Computed values

CsSrBr3 (I4/mcm) was studied in r2SCAN+rVV10, where its calculated density equals 3.83 g/cc, its E_compound − E_competing phases equals 22 meV/atom and its E_coh equals 3.71 eV atom⁻¹.
K2CoS2 (Ibam, No. 72) was studied in r2SCAN+rVV10, where its maximum local moment m_max equals 2.24 μ_B, its magnetization equals 0.00 T and its energy of the lowest non-ferromagnetic order relative to the ferromagnetic state equals -115 meV per magnetic atom.